Computed values

Fr2S3 [Cmc21, No. 36] by r2SCAN+rVV10 => energy of formation -1.0 eV per atom
Ba2InGa4Ge3 [P-4m2, No. 115] by r2SCAN => field gradient Vzz (Ba) 1.06 ×10²¹ V/m², field gradient's asymmetry (Ba) 0.34, quadrupole coupling size (Ba) 6.02 MHz, highest NQR line (Ba) 3.07 MHz, field gradient Vzz (In) -9.53 ×10²¹ V/m², field gradient's asymmetry (In) 0.00
FrAg2Br3 [Cmcm, No. 63] by r2SCAN+rVV10 => mean Bader charge (Fr) 0.87 e, mean Bader charge (Ag) 0.42 e, mean Bader charge (Br) -0.57 e
Y2Pd3Pt3 [Pmmm, No. 47] by r2SCAN => theoretical band gap 0.0 eV